Computed values

With one-shot HSE06 on r²SCAN+rVV10 orbitals and geometries, we obtain for a suspended 6-cation-layer-thick TiO2 membrane cut parallel to the (101) plane of anatase (I41/amd) (2×1 cell, bare faces, 2 yttrium in place of titanium and 1 oxygen vacancy per 39 Å² cell, dopants in the first cation layer from the surface) (remark: not checked against measurements) a solution energy (taking up bixbyite Y2O3 and giving off rutile TiO2) of 0.751 eV per Y. Calculations on a free-standing (001) film of 6 cation layers cut from polar orthorhombic (Pca21) Hf0.5Zr0.5O2 (polar axis c, Hf and Zr in alternate planes, 1×2 cell, with 2 × (OH⁻ added on the positive face and H⁺ added on the negative face), doped with 1 Y for Hf and 1 interstitial H per 53 Å² cell, dopants in the outermost cation layer at the polarization's negative face) with LDA on r²SCAN+rVV10 geometries (remark: not checked against measurements) yield a doping energy with bixbyite Y2O3 and H2O as reservoirs and monoclinic HfO2 as product phase of -1.909 eV per Y. With r²SCAN+rVV10, we obtain for an unsupported 6-cation-layer ZrO2 (-111) slab cleaved from the monoclinic P21/c phase (2 H2O adsorbed per face, 2 Y for Zr and 1 O vacancy per 44 Å² cell, dopants in the outermost cation layer) (remark: not checked against measurements) a solution energy E_sol with respect to C-type Y2O3 and monoclinic ZrO2 of -0.191 eV per Y. Calculations on an unsupported 6-cation-layer HfO2 (-111) slab cleaved from the monoclinic P21/c phase (both faces carrying 2 H2O each, Y-doped (2 Y for Hf, 1 V_O) per 44 Å² cell, dopants just beneath the outermost cation layer) with PBEsol on r²SCAN+rVV10 geometries (remark: not checked against measurements) yield a solution energy E_sol with respect to C-type Y2O3 and monoclinic HfO2 of 0.558 eV per Y.